DFT results

r2SCAN+rVV10 run on NMe3 adsorbed on Ir(111), with a quarter layer of O in fcc hollows (2×2), coverage 0.98 per nm², intact finished: min. d(N–Ir), adsorbate N to surface Ir = 2.29 Å, largest Δr(C–N) upon adsorption = 0.037 Å, largest Δr(C–H) upon adsorption = -0.010 Å